Calculated properties

## lithium metasilicate (No. 36), 300 K
r2SCAN results
κ<sub>L</sub> along a in a single 100 nm grain: 6.8 W/m-K
κ<sub>L</sub> ∥ b (within one 100 nm grain): 8.0 W/m-K
single-grain lattice thermal conductivity κ<sub>l</sub> (c axis, 100 nm grain): 10 W/m-K

## hexagonal neodymium orthophosphate, 300 K
r2SCAN results
κ<sub>L</sub> along a in a single 100 nm grain: 2.7 W/m-K
κ<sub>L</sub> ∥ b (within one 100 nm grain): 2.7 W/m-K
single-grain lattice thermal conductivity κ<sub>l</sub> (c axis, 100 nm grain): 4.6 W/m-K

## SrB<sub>4</sub>S<sub>7</sub> (No. 31), 300 K
r2SCAN results
κ<sub>L</sub> along a in a single 100 nm grain: 1.9 W/m-K
κ<sub>L</sub> ∥ b (within one 100 nm grain): 3.5 W/m-K
single-grain lattice thermal conductivity κ<sub>l</sub> (c axis, 100 nm grain): 4.0 W/m-K

## chalcopyrite MgSnP<sub>2</sub>, 600 K
r2SCAN results
κ<sub>L</sub> along a in a single 100 nm grain: 4.0 W/m-K
κ<sub>L</sub> ∥ b (within one 100 nm grain): 4.0 W/m-K
single-grain lattice thermal conductivity κ<sub>l</sub> (c axis, 100 nm grain): 4.5 W/m-K

## lutetium manganite (No. 62), 600 K
r2SCAN+U results
κ<sub>L</sub> along a in a single 100 nm grain: 1.9 W/m-K
κ<sub>L</sub> ∥ b (within one 100 nm grain): 2.6 W/m-K
single-grain lattice thermal conductivity κ<sub>l</sub> (c axis, 100 nm grain): 2.2 W/m-K

## FeIn2TeO8 (Cmmm), at 300 K
r2SCAN+U results
κ<sub>L</sub> along a in a single 100 nm grain: 9.5 W/m-K
κ<sub>L</sub> ∥ b (within one 100 nm grain): 6.5 W/m-K
single-grain lattice thermal conductivity κ<sub>l</sub> (c axis, 100 nm grain): 8.8 W/m-K

## MgFeTi<sub>4</sub>O<sub>10</sub> (No. 38), 600 K
r2SCAN+U results
κ<sub>L</sub> along a in a single 100 nm grain: 2.9 W/m-K
κ<sub>L</sub> ∥ b (within one 100 nm grain): 3.7 W/m-K
single-grain lattice thermal conductivity κ<sub>l</sub> (c axis, 100 nm grain): 3.1 W/m-K

## Zn<sub>2</sub>Sn<sub>2</sub>As<sub>3</sub>N (No. 5), 300 K
r2SCAN results
κ<sub>L</sub> along a in a single 100 nm grain: 4.3 W/m-K
κ<sub>L</sub> ∥ b (within one 100 nm grain): 4.7 W/m-K
single-grain lattice thermal conductivity κ<sub>l</sub> (c axis, 100 nm grain): 4.5 W/m-K

## Ga(SO<sub>4</sub>)F (No. 2), 600 K
r2SCAN results
κ<sub>L</sub> along a in a single 100 nm grain: 2.3 W/m-K
κ<sub>L</sub> ∥ b (within one 100 nm grain): 1.8 W/m-K
single-grain lattice thermal conductivity κ<sub>l</sub> (c axis, 100 nm grain): 2.0 W/m-K

## Na<sub>3</sub>Ca<sub>3</sub>AlP<sub>4</sub> (No. 186), 300 K
r2SCAN results
κ<sub>L</sub> along a in a single 100 nm grain: 1.4 W/m-K
κ<sub>L</sub> ∥ b (within one 100 nm grain): 1.4 W/m-K
single-grain lattice thermal conductivity κ<sub>l</sub> (c axis, 100 nm grain): 1.5 W/m-K

## CsNdS<sub>2</sub> (No. 166), 300 K
r2SCAN+rVV10 results
κ<sub>L</sub> along a in a single 100 nm grain: 2.9 W/m-K
κ<sub>L</sub> ∥ b (within one 100 nm grain): 2.9 W/m-K
single-grain lattice thermal conductivity κ<sub>l</sub> (c axis, 100 nm grain): 1.6 W/m-K

## La<sub>3</sub>BS<sub>6</sub> (No. 36), 300 K
r2SCAN results
κ<sub>L</sub> along a in a single 100 nm grain: 1.4 W/m-K
κ<sub>L</sub> ∥ b (within one 100 nm grain): 1.2 W/m-K
single-grain lattice thermal conductivity κ<sub>l</sub> (c axis, 100 nm grain): 1.8 W/m-K

## aluminium oxyfluoride (No. 62), 600 K
r2SCAN results
κ<sub>L</sub> along a in a single 100 nm grain: 3.7 W/m-K
κ<sub>L</sub> ∥ b (within one 100 nm grain): 3.2 W/m-K
single-grain lattice thermal conductivity κ<sub>l</sub> (c axis, 100 nm grain): 3.0 W/m-K

## SrNb<sub>8</sub>O<sub>14</sub> (No. 55), 300 K
r2SCAN results
κ<sub>L</sub> along a in a single 100 nm grain: 2.0 W/m-K
κ<sub>L</sub> ∥ b (within one 100 nm grain): 2.2 W/m-K
single-grain lattice thermal conductivity κ<sub>l</sub> (c axis, 100 nm grain): 3.6 W/m-K

## Sr<sub>3</sub>Mn<sub>2</sub>FeO<sub>9</sub> (No. 164), 600 K
r2SCAN+U results
remark: metallic, and in good metals electrons carry most of the heat; the lattice part leaves out scattering by electrons, so may be too high
κ<sub>L</sub> along a in a single 100 nm grain: 2.9 W/m-K
κ<sub>L</sub> ∥ b (within one 100 nm grain): 2.9 W/m-K
single-grain lattice thermal conductivity κ<sub>l</sub> (c axis, 100 nm grain): 2.6 W/m-K

## AgGaGeSe4 (I-4), at 600 K
r2SCAN+rVV10 results
κ<sub>L</sub> along a in a single 100 nm grain: 0.80 W/m-K
κ<sub>L</sub> ∥ b (within one 100 nm grain): 0.80 W/m-K
single-grain lattice thermal conductivity κ<sub>l</sub> (c axis, 100 nm grain): 0.85 W/m-K